{"formula": "Al2 Ca4 Mg1 O14 Si3", "sg": "No. 1", "xc": "HSE", "calculated direct band gap [eV]": 6.36}
{"formula": "orthorhombic InVO4", "xc": "HSE", "calculated electronic band gap [eV]": 4.83}
{"formula": "Bi1 S6 Sb3", "sg": "No. 11", "xc": "HSE06+D3", "calculated direct band gap [eV]": 1.60, "calculated fundamental gap including spin–orbit effects [eV]": 1.35, "D_calc [g cm⁻³]": 5.50, "formation energy ΔEcp relative to the most competing phases [meV atom⁻¹]": 2}
{"formula": "Ba1 N2 Si1", "sg": "No. 64", "case": "gap: HSE06, wavelength: 589, thickness: 500", "xc": "r²SCAN with independent particles and HSE06's gap", "spread in the absorption edge across light polarizations [eV]": 0.09, "optical absorption coefficient α at 589 nm [per μm]": 0.00, "photovoltaic efficiency limit for an absorber thickness of 500 nm [%]": 0.0, "IPA optical dielectric constant": 4.67, "Abbe no.": 26.4}